{"compound": "HgAs2O6", "space_group": "P-31m, trigonal", "method": "r2SCAN meta-GGA", "oxygen 2p occupation number per atom": 5.0, "mean energy of the filled oxygen 2p states measured from the valence band edge [eV]": -2.97}